DFT results

r2SCAN meta-GGA gives W9O25Cl4 (P-1) a density ρ of 4.37 g/cc and an E<sub>coh</sub> of 6.03 eV per atom.
HSE06+D3 gives KTiF4 (P4/mmm) a heat of formation of -3.39 eV per atom.